First-principles data

1. glassy InGaZnO₄, O atom (bonded to 2 In and 2 Zn; 3.80 Å from the defect) at an O vacancy holding two H (charge +2; as one H on metal and a hydroxyl; the missing O was bonded to 3 In and 1 Ga; nearest metals In at 2.1 Å, In at 2.2 Å, Ga at 2.3 Å, In at 2.4 Å and Ga at 3.4 Å): HSE06 on r2SCAN geometries (remark: such values missed their lab check; a learned potential made the glass) nuclear quadrupole coupling constant C_Q of ¹⁷O 3.42 MHz